Calculated properties

We ran r2SCAN meta-GGA on Mo3Ge4Si2 (No. 139) and found that its formation energy from the elements is -0.21 eV atom⁻¹.